DFT results

formula & space group & case & functional & remark & result \\
\hline
monoclinic hafnium oxide & - & Ta_Hf-Sr_Hf associate, charge-state-specific ground-state geometry & HSE06 hybrid DFT & the supercell may bias an open shell's anisotropy; not checked against measurements & sensitivity of the defect formation energy to biaxial tensile strain in the (001) plane, charge state -2, electron chemical potential at the VBM -288 meV/%; strain coefficient of the formation energy for uniaxial stress along [100], tension positive, charge state q = -2, E_F = VBM -151 meV/% \\
reaction TiBr4* → TiBr3* + Br* on Al-terminated γ-TiAl(110) precovered with 3.7 CH3CH(CH2)CH3 per nm² & - & surface cell area 1.37 nm² & harmonic transition-state theory on optB88-vdW//rev-vdW-DF2 & the same calculation in rev-vdW-DF2 missed its lab check on clean surfaces' barriers; the surface itself rearranges; the program warned about an electronic state; an adsorbed state may be short-lived; the layer rearranges into a higher form than its reference, and a lower one may exist; may include a further rebuilding of the surface; getting through the layer probably has a higher barrier; no saddle, as the path falls straight to the products; may be too fast, as any rise to the separated fragments isn't counted & log10 of the forward rate constant in s⁻¹ at 200 °C 10.9; log10 of the forward rate constant in s⁻¹ at 300 °C 10.9; log10 of the forward rate constant in s⁻¹ at 400 °C 11.0 \\
α-cristobalite SiO₂(101) with a single-silanol density of 4.9 nm⁻² & - & band of the O-H stretch of OH bonded to Si (the lower in wavenumber of 2 such; one mode per cell) at the reacting site after the step O-SiMe3* + Al2Me6 → O-Al2Me5* + SiMe4 (earlier: SiMe3(NMe2) binds at O-H and loses NMe2 as HNMe2), cell area 1.6 nm² & rev-vdW-DF2 & the product may have lower forms & average length of the stretching bonds 0.974 Å \\
CH₃O(a) → HCHO(a) + H(a) on the Al-terminated (10-11) face of Ni₂Al₃ & - & - & rev-vdW-DF2 & not checked against measurements & reaction energy E_rxn, non-interacting separate adsorbates 0.11 eV \\
reaction RhCp(CO)2* → Rh(cyclo[CCHCHCHCH])(CO)2* + H* on Rh(100) & - & - & r²SCAN+rVV10//rev-vdW-DF2 & this method puts whole depositions too far uphill; an adsorbate's ring lies on the surface, and has nearly left its metal & reaction energy E_rxn, non-interacting separate adsorbates -0.66 eV \\
a shorted capacitor of wurtzite Al0.67Sc0.33N (0001) between Pt(111) electrodes & - & 8 cation planes thick, ordered alloy with zigzag chains of the rarer cation, fcc Pt strained to fit the film, abrupt single-domain model, with Ru in place of the metal of the electrode's first plane at its top interface, polarized toward the top interface, at the interface that the polarization points away from & r²SCAN+rVV10 & not checked against measurements & areal number density of film N to electrode Pt contacts 10.9 per nm²; length of the shortest contact between nitrogen in the film and platinum in the electrode 2.09 Å; avg. contact length, film N to electrode Pt 2.12 Å; areal number density of film Sc to electrode Pt contacts 14.5 per nm²; length of the shortest contact between scandium in the film and platinum in the electrode 2.65 Å; avg. contact length, film Sc to electrode Pt 3.31 Å \\
otherwise H-covered Si(001)-2×1 & - & band of the twist of SiH2 bonded to Ge and Si (mixed with the rock of SiH3 bonded to Si; wag of SiH2 bonded to Ge and Si; one mode per cell) at the reacting site after the step Si2H6(g) → Si2H5* + H* (at the two atoms of one dimer (bare Si and bare Ge)), 2.4 nm² cell & r²SCAN+rVV10 & not checked against measurements; the product may have lower forms & IR band intensity per simulation cell (electric field along the surface normal) 4.9 km/mol \\
monoclinic zirconia & P2₁/c, no. 14 & N_O-Ge_Zr associate, charge 0, spin 1/2, on the O site with 3 Zr at a mean 2.09 Å, about C1 symmetry, nucleus: Ge with 5 O at 1.86 to 2.07 Å and 1 N at 1.93 Å, part of the defect, 1.93 Å from the atom with the most spin & PBEsol on HSE06 geometries & this charge is never the stable one & ⁷³Ge quadrupolar coupling constant 14.5 MHz; site spin magnetisation (Voronoi-cell integration) -0.005 electrons \\
Si2H6 adsorbed on Si-terminated PtSi(011) (axes b < a < c) precovered with 6.3 Cl per nm² & - & 1.58 nm² cell & optB88-vdW//rev-vdW-DF2 & the same calculation in rev-vdW-DF2 missed its lab check on clean surfaces & adsorption energy (negative values indicate binding) -0.39 eV; change in adsorption energy relative to the clean surface (positive = weaker binding) 0.05 eV \\
amorphous phase of In-Ga-Zn-O with 2:3:1 cation stoichiometry & - & O atom (bonded to 1 In, 1 Ga and 1 Zn; 3.39 Å from the defect) at an O vacancy (charge 0; the missing O was bonded to 3 In; nearest metals In at 1.8 Å, In at 2.0 Å, In at 2.5 Å, Zn at 3.4 Å and Ga at 3.5 Å) & LAK on r²SCAN geometries & such values missed their lab check; a learned potential made the glass & ¹⁷O quadrupolar coupling constant C_Q 3.38 MHz \\
substitutional Cl on the O site in amorphous Ga-Zn-O (Ga:Zn = 1:2) & - & site-averaged & HISS & a learned potential made the glass; not checked against measurements; a lower hop is often missed; one hop doesn't show how mobile it is & minimum hopping barrier E_b of Cl in charge state +1 2.06 eV \\
amorphous ternary oxide containing gallium and zinc in a mole ratio of 1 to 5 & - & O atom (bonded to 2 Ga and 1 Zn; to 2 Ga and 2 Zn without the defect; 2.58 Å from the defect) at an O vacancy (charge +2; the missing O was bonded to 1 Ga and 2 Zn; nearest metals Zn at 1.8 Å, Zn at 1.8 Å, Ga at 2.9 Å, Zn at 3.1 Å and Zn at 3.5 Å) & LAK on r²SCAN geometries & such values missed their lab check; a learned potential made the glass; the sign means little, as η is near 1 & ¹⁷O quadrupolar coupling constant C_Q -4.22 MHz \\